{"compound": "cubic GaAuTi", "space_group": "F-43m", "method": "DFT (LDA)", "electron effective mass [m_e]": 0.69}
{"compound": "orthorhombic NbNaS3", "space_group": "Amm2", "method": "optB88-vdW", "computed band gap [eV]": 0.00}